Simulation summary

* Zr2TaSe5Te in Cm, sheet, 1 layer: HSE06+D3(BJ) (remark: doubtful) work function 4.97 eV
* hexagonal Cu1 P1 Y1 in P6̄m2, (112̄0) facet, 5.8 Å film: DFT-LDA work function 4.04 eV
* Hf3 Mo1 Ru2, (110)-cut slab, about 11 Å thick: DFT (PBEsol) work function 4.38 eV
* Hf3ZrTiSe10, Sb substituting for Se (site 2 of 10) in a sheet, 1 in 20: optPBE-vdW (remark: doubtful) work function 5.59 eV